DFT results

Task: estimate the r2SCAN result for Ta at the Σ11 (113)[1-10] symmetric tilt grain boundary in bcc Mo (substituting for Mo, 3.04 solute atoms per nm²).
Answer: shortest tantalum-molybdenum distance 2.68 Å, Bader-analysis charge state of the tantalum solute (negative = electrons gained) 0.83 e and normal expansion relative to the clean grain boundary 0.02 Å